Simulation summary

HSE06 fit to orders run on MnCrF5 (C2/c, monoclinic), transition: either finished: Weiss temperature θ from exchange constants fitted to HSE06 spin-configuration energies = 8 K; vs measured: MnCrF5 (phase not stated): Curie-Weiss temperature = -16 K (magnetic susceptibility)